1. amorphous 94.7ZrO$_2$–5.3Ta$_2$O$_5$ (mol%): r2SCAN+rVV10 (remark: a learned potential made the glass) density 5.78 g/cm³
2. amorphous 70SiO$_2$–15WO$_3$–15ZrO$_2$ (mol%): r2SCAN+rVV10 (remark: a learned potential made the glass) density 3.465 g/cm³, Young's modulus 67.327 GPa, mean coordination of the cations 4.368, mean bond length 1.739 Å, formation energy -2.895 eV/atom
3. amorphous 60.1SnO$_2$–30.6SiO$_2$–9.3In$_2$O$_3$ (mol%): r2SCAN+rVV10 (remark: a learned potential made the glass) density 5.43 g/cm³
4. amorphous Hf62Al24La14 oxide: r2SCAN+rVV10 (remark: a learned potential made the glass) density 7.860 g/cm³, Young's modulus 138.700 GPa, mean coordination of the cations 6.149, mean bond length 2.130 Å, formation energy -3.642 eV/atom
5. a-Ge$_{34}$Ga$_{24}$Se$_{42}$: r2SCAN+rVV10 (remark: a learned potential made the glass) density 4.94 g/cm³
6. amorphous 54.8SnO$_2$–19In$_2$O$_3$–26.2ZnO (mol%): r2SCAN+rVV10 (remark: a learned potential made the glass) density 6.483 g/cm³, Young's modulus 109.027 GPa, mean coordination of the cations 5.451, mean bond length 2.083 Å, formation energy -1.726 eV/atom
7. amorphous 47.7Ga$_2$O$_3$–35.8In$_2$O$_3$–16.5SnO$_2$ (mol%): r2SCAN+rVV10 (remark: a learned potential made the glass) density 6.020 g/cm³, Young's modulus 114.665 GPa, mean coordination of the cations 5.093, mean bond length 2.020 Å, formation energy -1.890 eV/atom
8. amorphous 51Nb$_2$O$_5$–49Ta$_2$O$_5$ (mol%): r2SCAN+rVV10 (remark: a learned potential made the glass) density 5.73 g/cm³
9. amorphous Ta74Nb6Te20 oxide: r2SCAN+rVV10 (remark: a learned potential made the glass) density 6.990 g/cm³, Young's modulus 83.685 GPa, mean coordination of the cations 5.344, mean bond length 1.956 Å, formation energy -2.673 eV/atom
10. amorphous 57ZrO$_2$–43MgO (mol%): r2SCAN+rVV10 (remark: a learned potential made the glass) density 4.59 g/cm³
11. amorphous Ag12Te88: r2SCAN+rVV10 (remark: a learned potential made the glass) density 6.244 g/cm³, Young's modulus 24.188 GPa, mean coordination 2.993, mean bond length 2.873 Å, formation energy 0.093 eV/atom
12. Ti$_{56}$Ta$_{18}$Si$_{14}$Zr$_{12}$ metallic glass: DFT-r2SCAN (remark: a learned potential made the glass; some cells are partly ordered) density 7.01 g/cm³
13. amorphous Zn45In39W16 oxide: r2SCAN+rVV10 (remark: a learned potential made the glass) density 6.56 g/cm³
14. amorphous 68.1La$_2$O$_3$–31.9TiO$_2$ (mol%): r2SCAN+rVV10 (remark: a learned potential made the glass) density 5.905 g/cm³, Young's modulus 79.871 GPa, mean coordination of the cations 6.430, mean bond length 2.391 Å, formation energy -3.651 eV/atom
15. a-Ge$_{50}$S$_{50}$: r2SCAN+rVV10 (remark: a learned potential made the glass) density 3.68 g/cm³
16. a-Ge$_{20}$Te$_{65}$S$_{15}$: r2SCAN+rVV10 (remark: a learned potential made the glass) density 4.988 g/cm³, Young's modulus 18.823 GPa, mean coordination 2.483, mean bond length 2.604 Å, formation energy 0.004 eV/atom
17. amorphous 42GeO$_2$–31.8TiO$_2$–13.6Al$_2$O$_3$–12.5SiO$_2$ (mol%): r2SCAN+rVV10 (remark: a learned potential made the glass) density 3.640 g/cm³, Young's modulus 87.046 GPa, mean coordination of the cations 4.610, mean bond length 1.809 Å, formation energy -2.608 eV/atom
18. amorphous 79.5HfO$_2$–20.5Al$_2$O$_3$ (mol%): r2SCAN+rVV10 (remark: a learned potential made the glass) density 7.75 g/cm³
19. amorphous 58SnO$_2$–42ZnO (mol%): r2SCAN+rVV10 (remark: a learned potential made the glass) density 6.37 g/cm³
20. amorphous In39Sn35Ga26 oxide: r2SCAN+rVV10 (remark: a learned potential made the glass) density 6.452 g/cm³, Young's modulus 118.203 GPa, mean coordination of the cations 5.505, mean bond length 2.067 Å, formation energy -1.826 eV/atom
21. amorphous 58.5ZrO$_2$–15.2Ta$_2$O$_5$–19.5SiO$_2$–6.7Y$_2$O$_3$ (mol%): r2SCAN+rVV10 (remark: a learned potential made the glass) density 5.70 g/cm³
22. amorphous 61SiO$_2$–21ZrO$_2$–18GeO$_2$ (mol%): r2SCAN+rVV10 (remark: a learned potential made the glass) density 3.09 g/cm³
23. a-Ga$_{13}$Ge$_{12}$Si$_8$S$_{67}$: a learned potential density 2.456 g/cm³, number density 35.636 atoms/nm³, mean coordination 2.725
24. amorphous 65SnO$_2$–28HfO$_2$–7ZnO (mol%): r2SCAN+rVV10 (remark: a learned potential made the glass) density 7.323 g/cm³, Young's modulus 137.329 GPa, mean coordination of the cations 5.966, mean bond length 2.078 Å, formation energy -2.300 eV/atom